| compound | symmetry | method | result |
|---|---|---|---|
| PtSr4N | C2/c | r2SCAN | reflectance (450 nm) 27 %; reflectance (550 nm) 29 %; reflectance (633 nm) 32 %; reflectance (650 nm) 34 % |
| Fe3BaAs3 | P21/m | r2SCAN | resistivity times mean free path along worst axis 174 ×10⁻¹⁶ Ω m²; spin polarisation of current 39 % |
| BiAgNaBr5 | C2/c | r2SCAN+rVV10 | field gradient Vzz (Bi) -10.7 ×10²¹ V/m²; field gradient's asymmetry (Bi) 0.96; quadrupole coupling size (Bi) 109 MHz; highest NQR line (Bi) 16.8 MHz |
| MgNiPt2 | P4/mmm | r2SCAN | sizes of spin moments (with spin-orbit coupling, Ni) 0.88 μB; sizes of spin moments (with spin-orbit coupling, Pt) 0.19 μB; net spin moment (with spin-orbit coupling) 1.16 μB per formula unit |